Computed values

AgIr (#123); TPSS (remark: doubtful: the cell and its end members may not have kept one structure); mixing energy relative to Ir and Ag in the Fm-3m structure: 557.5 meV atom⁻¹